Simulation summary

trigonal BAlAs2 in No. 156; r²SCAN; volume: 18.2 A^3/atom